DFT results

Calculations on the reaction AlI3* → AlI2* + I* on Al-terminated θ-CuAl2(001) precovered with 2.2 dmap per nm² (1.83 nm² cell, dmap: 1-dimethylamino-2-propoxide) with rev-vdW-DF2 (remark: this method missed its lab check on clean surfaces' barriers; the surface itself rearranges; the clean surface's cell may differ in width; the clean surface's value is doubtful) yield a transition-state energy relative to that on the clean surface, both referenced to the gas phase of 0.15 eV.
Calculations on vacancy-assisted ruthenium migration in Si₂Ti (space group Cmcm, No. 63) (on the Ti site, paired with a V_Ti, axes a < c < b) with optB86b-vdW on r²SCAN geometries (remark: not checked against measurements) yield an Eb(solute–vacancy), with Eb > 0 for attraction of 0.11 eV.
Calculations on a free-standing wire, 0.99 nm across and running along [110], of AlOs (space group Pm3̄m, No. 221) (24-atom Al₁₂Os₁₂ repeat unit, axial transport at 300 K) with RPBE on rescaled r²SCAN geometries (remark: not checked against measurements; partly reconstructed from the ideal cut; very sensitive to the Fermi level) yield a ballistic electrical conductance for a chemical potential shift of -0.2 eV of 2.92 G₀, a ballistic electrical conductance for a chemical potential shift of -0.1 eV of 1.52 G₀, a ballistic electrical conductance for a chemical potential shift of +0.1 eV of 2.80 G₀ and a ballistic electrical conductance for a chemical potential shift of +0.2 eV of 5.89 G₀.
Calculations on the transition state of the gas-phase protolysis SiF4 + CH3C(O)OH → SiF3OC(CH3)(O) + HF (singlet path) with ωB97X-D3(BJ) yield a magnitude of the imaginary wavenumber of 108 cm⁻¹ and a net Hirshfeld charge on the first reactant moiety of -0.16 e.
With ωB97X-D3(BJ), we obtain for the gas-phase protolysis MoH2(EtCp)2 + HI → MoH(EtCp)2I + H2 a reacting Mo-H bond length in reactant 1 of 1.67 Å, a Mayer bond order in reactant 1 of the Mo–H bond involved in the reaction of 0.84, a Hirshfeld charge of Mo in the first reactant of 0.35 e, a H–I bond length (reacting bond, second reactant) of 1.61 Å and a Mayer's bond order for the reacting hydrogen-iodine bond in the second-listed reactant of 0.99.
Calculations on the breaking of the Hf-O bond by HCl(aq) in hafnium silicate modeled as the cluster Hf(OH)₃-OSi(OH)₃ (extra explicit H2O: 3, etchant: 1 mol/L, preassociated, pathway: metal binds incoming ligand first) with PBE0-D3(BJ)/SMD//B3LYP-D4 (remark: this method missed its lab check; the change with temperature is unreliable; the metal has fewer neighbors than in many solids, so may react far more easily than its film; the metal may hold too few waters; ωB97M-V's barriers on metals are below measured ones; forms with a further bridge, which can be much lower, were left out) yield a log10 of the per-bond transition state theory rate in s⁻¹ at 80 °C with 1 M preformed etchant complex of 1.9.
Calculations on the reaction SiH3Cl(g) → SiH2Cl* + H* (dissociative adsorption) at the two atoms of one dimer (bare Ge and bare Ge) on otherwise chlorine-covered germanium (001)-(2×1) surface (in-plane supercell area 2.56 nm²) with r²SCAN+rVV10 yield a ZPE contribution to the surface reaction barrier Ea, referenced to the adsorbed reactant of -0.05 eV, a difference in zero-point energy between the transition state and the separated reactants of -0.03 eV, a zero-point vibrational energy (ZPVE) correction to the adsorption energy of the reactant before it reacts of 0.02 eV and a change in zero-point energy from the separated reactants to the product of 0.03 eV.
With RPBE//r²SCAN+rVV10, we obtain for the etch step (*Br)3(*O)2(*OH)2La → the surface without it + LaBr3(g) (LaBr3 leaving; once the site has reacted with 3 HBr) on hexagonal La₂O₃(0001) with no adsorbed species (1.20 nm² slab cell) (remark: not checked against measurements; other bonds change too) an E_rxn to the isolated products of 2.02 eV.
Calculations on the reaction O-H* + O-Ti(C5Me5)(OMe)2* → (O)2Ti(C5Me5)(OMe)* + MeOH (later ligand exchange; following O-H* + Ti(C5Me5)(OMe)3 → O-Ti(C5Me5)(OMe)2* + MeOH; the grafted Ti is bonded to one O of the surface) on hydroxylated anatase TiO₂(001) (4.7 terminal OH nm⁻²) (in-plane supercell area 1.28 nm²) with r²SCAN+rVV10 yield a formed Ti-O bond length in the final state (FS) of 1.84 Å.
Calculations on an N vacancy plus O close to the interface between Si₃N₄ and a polar face of Al₀.₂₅Ga₀.₇₅N (1.4 Å deep in Al₀.₂₅Ga₀.₇₅N, measured from interface 1, its cation face (0001) adjoining Si₃N₄) with HSE06 (remark: one site in one model) yield a net spin moment of the cell at charge -1 of 0.00 μ_B, a distance from the O atom to its nearest bonded neighbor, Ga, in the -1 charge state of 1.861 Å and an atomic charge of O in the intrinsic atomic orbital basis, charge state -1 of -0.75 e.
Calculations on an ordered monolayer of the sulfonic acid C18H38O3S (R-SO3H → RSO3* + ½ H2, R = octadecyl) on (111) face of bare aluminum (packing density 4.84 molecules/nm², 1 per supercell) with r²SCAN+rVV10 on rev-vdW-DF2 geometries (remark: not checked against measurements; a thicker slab binds a little more weakly) yield a per-molecule reaction energy ΔEr (from the uncoated surface and gaseous reactant, ΔEr < 0 favorable) of -3.50 eV.
With optB88-vdW//rev-vdW-DF2, we obtain for the reaction Ta((CH3)3CN)(N(CH3)2)3(NH3)* → Ta((CH3)3CN)(N(CH3)2)2(NH3)* + N(CH3)2* on N-terminated ε-TaN(10-11) (remark: the same calculation in rev-vdW-DF2 missed its lab check; a pose with a barely broken bond is lower) a forward barrier Ea,fwd, referenced to the adsorbed reactant of 0.00 eV.
Calculations on the Li_Al-V_N complex in AlN (charge +1, atom: Al with 4 N at 1.81 to 2.24 Å and 1 Al at 2.64 Å, 2.6 Å from the defect) with r2SCAN yield a ground-state Bader charge of Al of 2.36 e and a shift in the QTAIM atomic charge of Al from its value in the defect-free crystal of -0.04 e.
Calculations on an O atom (bonded to 3 Al at 1.82 to 1.90 Å; 2.4 Å from the defect's centre; 3.5 Å into the amorphous Al2O3 from the interface) at an O vacancy (charge 0; 2.8 Å into the amorphous Al2O3 from the interface) in a stack of overlayer of Al₂O₃ on (001)-oriented In₀.₅Ga₀.₅As terminated by arsenic atoms with HSE06 ΔSCF (remark: atoms' shifts narrowly missed their lab check; one small model of the interface; the alloy is an ordered stand-in) yield a ΔBE(O 1s) vs. the interior mean of defect-free amorphous Al₂O₃ of 0.42 eV.
Calculations on an O atom (bonded to 2 In and 1 Zn; 3.02 Å from the defect) at two interstitial H from a split H2 (charge 0; as one H on metal and a hydroxyl; the metals nearest to either H are Zn at 1.6 Å, In at 2.7 Å, In at 2.8 Å, Zn at 2.8 Å and In at 3.1 Å) in amorphous In-Ga-Zn oxide (In:Ga:Zn = 2:1:2) with r2SCAN (remark: such values missed their lab check; a learned potential made the glass; the sign means little, as η is near 1) yield a C_Q (e²qQ/h) of ¹⁷O of -2.99 MHz and a ηQ of 0.91.
Calculations on the reaction Zr(OH)3* + F* → Zr vacancy + ZrF(OH)3(g) at a top Zr atom (originally bonded to 6 F; already out on the surface, 6.4 Å from its lattice site) on fluorinated m-ZrO₂(1̄11) with 18.0 F/nm² (surface: rebuilt, cell area: 1.33 nm²) with RPBE//r²SCAN+rVV10 (remark: not checked against measurements; a state may be metastable; includes a rearrangement of the surface; the surface has many rebuilt forms, and lower ones may exist; the surface is metastable, as it has a lower form) yield a desorption energy of the etching product of -0.32 eV.
Calculations on the band of the Ge-Si stretch of SiH2 bonded to C and Ge (one mode per cell) at the reacting site after the step SiH3CH3(g) → SiH2CH3* + H* (at two bonded surface atoms (bare Ge and bare Ge)) on Si(110) slab with H atoms on the remaining surface sites (1.3 nm² per periodic cell) with rev-vdW-DF2 (remark: the product may have lower forms; less sure, as it couples to atoms that were held) yield a harmonic vibrational wavenumber ν̃ of 323 cm⁻¹.
Calculations on the aqueous oxidation of the Si-Si bond of Si(OH)3-Si(GeH3)3 (a cluster model of SiGe) by H2O2 (3 further explicit waters, etchant at 1 mol/L, multistep oxidation) with ωB97M-V/SMD//B3LYP-D4 (remark: this method missed its lab check) yield a ΔG(separated reactants → reactant complex) at 25 °C of 19.7 kJ/mol, a G_rel of the intermediate (adduct, 25 °C, separated reactants as reference) of 74.0 kJ/mol, a ΔG(isolated reactants → TS2) at 25 °C (Si-O formation, Si-Si and O-O cleavage and 2 H transfers in TS2) of 98.3 kJ/mol and a ΔG of the product complex vs. separated reactants (25 °C) of -505.2 kJ/mol.
With HSE06+D3(BJ), we obtain for V_O + N near the interface of amorphous HfO₂ on single-layer WS₂ (1.1 Å from interface 1 on the amorphous HfO₂ side) (remark: one site in one model; a metastable level; the defect moves or rebonds away from this site; this method missed its lab check) a CTL (+3/+2) referenced to the VBM of single-layer WS₂ of 0.44 eV and a CTL (+2/+1) referenced to the VBM of single-layer WS₂ of 0.15 eV.
Calculations on wurtzite GaN with Be on 8.33% of the cation sites and Sn on 8.33% of the cation sites (stress-free, one quasi-random Ga40Be4Sn4N48 cell, uniform polarization reversal through the layered hexagonal structure) with LDA (remark: the same calculation in r2SCAN+rVV10 missed its lab check; real films switch at far lower fields) yield an intrinsic coercive field from the maximum slope of the switching path, forward of 33.9 MV/cm and an intrinsic coercive field for backward switching, from the steepest slope of the energy path of 33.9 MV/cm.
With HSE06, we obtain for Cd on Al's site in α-Al2O3 (space group R-3c) (charge +1, spin 1, about C3 symmetry, nucleus: O with 3 Al at 1.84 to 1.96 Å and 1 Cd at 2.04 Å, 2.8 Å from the atom with the most spin, mean of 3 alike) an isotropic part of the ¹⁷O hyperfine tensor of -13.0 MHz, an electron–nuclear dipolar coupling constant T for ¹⁷O (A∥ = A_iso + 2T) of -19.9 MHz, a ¹⁷O nuclear quadrupole coupling e²Qq/h of -4.94 MHz, a quadrupolar asymmetry parameter ηQ of 0.59, a spin-up minus spin-down electron count in the atom's Voronoi cell of 0.225 electrons and a s-projected spin magnetization within the atom's PAW sphere of 0.005 electrons.
Calculations on the gas-phase ligand exchange ReF6 + Zn(C2H5)2 → Re(C2H5)F5 + Zn(C2H5)F with ωB97X-D3(BJ) yield a new Re–C bond length in the first product of 2.08 Å, a Mayer bond order of the new Re-C bond in the first product of 1.04, a Hirshfeld stockholder charge on the first product's rhenium atom of 0.83 e, a new Zn–F bond length in the second product of 1.76 Å, a Mayer bond order of the second product's new zinc–fluorine bond of 0.79 and a Hirshfeld charge at the Zn center of the second product of 0.56 e.
Calculations on the As_N-Mn_Ga complex in GaN (lowest formation energy configuration for each q) with HSE06 (remark: not checked against measurements) yield a (0/-1) charge transition level above the VBM at -1.5% hydrostatic volume change of 2.584 eV, a (0/-1) charge transition level above the VBM at +1.5% hydrostatic volume change of 2.453 eV, a thermodynamic transition level ε(0/-1) relative to the valence band maximum under -2% biaxial strain in the (001) plane of 2.397 eV, a thermodynamic transition level ε(0/-1) relative to the valence band maximum under +2% biaxial strain in the (001) plane of 2.463 eV, a thermodynamic transition level (0/-1) relative to the valence band maximum, uniaxial stress along [100] giving -1% strain, energetically preferred orientation of 2.463 eV and a thermodynamic transition level (0/-1) relative to the valence band maximum, uniaxial stress along [100] giving +1% strain, energetically preferred orientation of 2.498 eV.
Calculations on an ordered monolayer of the carboxylic acid C9H18O2 (R-COOH → RCOO* + ½ H2, R = octyl) on (111) face of bare platinum (packing density 3.75 molecules/nm², 1 per supercell) with BEEF-vdW on rev-vdW-DF2 geometries (remark: this kind of calculation missed its lab check; such changes were mostly too negative) yield a coating-induced work function change of -1.66 eV.